| compound | symmetry | case | functional | result | experiment |
|---|---|---|---|---|---|
| LuHfZr2N | #123 | - | PET-MAD-S 1.6 (machine-learned potential) | frequency of the lowest Γ-point optical mode (negative values denote imaginary frequencies) 118.4 cm-1 | - |
| Mg4ZnTe5 | I-4m2 | - | r2SCAN meta-GGA | calculated electronic band gap 2.51 eV | - |
| tantalum pentoxide | #12 | at 6 GPa | DFT (PBEsol) | frequency of the lowest Γ-point optical mode (negative values denote imaginary frequencies) -121.1 cm-1; mean high-frequency relative permittivity 5.423; long-wavelength index of refraction (isotropic average) 2.329 | Ta2O5 (phase not stated) at ambient pressure: electronic permittivity = 4.84 (refractive index squared), refractive index = 2.24 (single crystal, at 514.5 nm) |
| GaAl2N3 | #139 | at 5 GPa | HSE06 hybrid DFT | volume 8.4 Å^3/atom | - |